Calculated properties

vdW-DF-cx gives IrTe2 (C2/m) a heat of formation of -0.25 eV per atom.
r2SCAN+U gives LuMgFeO4 (R3m) a heat of formation of -2.86 eV per atom.